Computed values

[TASK] HfTeSe4 (C2/m, #12), atomically thin sheet, 1L nanosheet: E_vac − E_VBM = 5.76 eV
[SCAN] Li2O (P42/mnm), (001) surface, 18.4 Å film: E_vac − E_VBM = 5.16 eV
[r2SCAN] HfSn2Se6 (R-3, #148), atomically thin sheet, 1L nanosheet: E_vac − E_VBM = 6.42 eV
[HISS] BaCuBi(11-20) surface (P-6m2, #187), 11.6 Å thick layer: E_vac − E_VBM = 3.61 eV
[HSE06] Zn2HfO4(010) surface (Pbam, #55), 9.6 Å thick layer: E_vac − E_VBM = 6.91 eV
[HSE06+D3] C2N2H5Cl (Cmc21, #36), atomically thin sheet, 3-layer slab (remark: doubtful): E_vac − E_VBM = 8.34 eV
[HISS] MgCd4Te5(11-20) surface (R3m, #160), 6.9 Å thick layer: E_vac − E_VBM = 6.07 eV
[HSE06] CaSn2Se3(010) surface (C2/m, #12), 12.7 Å thick layer: E_vac − E_VBM = 5.09 eV
[PBEsol] ZnAlAsSe(11-20) surface (R3m, #160), 6.0 Å thick layer: E_vac − E_VBM = 5.56 eV
[PBEsol] Bi2Sb2S3Te3, atomically thin sheet: E_vac − E_VBM = 5.27 eV
[HSE06] BiSb2GaSe6 (Cm, #8), atomically thin sheet, 1L nanosheet (remark: doubtful): E_vac − E_VBM = 5.98 eV
[HSE06] Ba2AuO2Br (R-3m), (11-20) surface, 4.3 Å film: E_vac − E_VBM = 4.30 eV